According to DFT (r2SCAN), Ca2Au3Zn4Sn (P-4m2) has a permittivity at 633 nm (ε1) of -11 and a permittivity at 633 nm (ε2) of 20. At the DFT (r2SCAN) level, ZrRuAl (Pnma) shows a permittivity at 633 nm (ε1) of 2.2 and a permittivity at 633 nm (ε2) of 23. According to DFT (r2SCAN), Ag2Pd4Sr (I4/mmm) has a permittivity at 633 nm (ε1) of -1.4 and a permittivity at 633 nm (ε2) of 14. At the DFT (r2SCAN) level, Co3TiSc2 (Cmmm) shows a permittivity at 633 nm (ε1) of 13 and a permittivity at 633 nm (ε2) of 18.